ReCu2Br6(0001) surface in P-3, trigonal, slab: large
functional: the study of adsorption in HSE06 (starting from r2SCAN+rVV10's structures)
E_ads of CO (HSE06): -0.46 eV